First-principles data

Compound, Case, Method, Remark, Result
cubic diamond (C), "nearest-neighbor O_C–Mg_C pair, charge -1, spin 1/2, about Cs symmetry, nucleus: C with 4 C at 1.53 to 1.55 Å, 2.34 Å from the atom with the most spin", r²SCAN on HSE06 geometries, in a test radical the isotropic part was over 25% off the all-electron value, isotropic ¹³C hyperfine coupling a 28.9 MHz; axial ¹³C hyperfine coupling b (A∥ = a + 2b) 3.13 MHz
4H-SiC, "nearest-neighbor O_i–P_C pair, 4H polytype, charge 0, spin 1/2, on the quasi-cubic site of C, about C1 symmetry, nucleus: C with 4 Si at 1.87 to 1.89 Å, 4.44 Å from the atom with the most spin", HSE06 hybrid DFT, this charge is never the stable one; probably depends on the cell's size; sensitive to the k-mesh, isotropic ¹³C hyperfine coupling a 38.8 MHz; axial ¹³C hyperfine coupling b (A∥ = a + 2b) 0.57 MHz; net spin on the atom (in its Voronoi cell) 0.012 electrons; net s spin on the atom (in its PAW sphere) 0.005 electrons; net p spin on the atom (in its PAW sphere) 0.003 electrons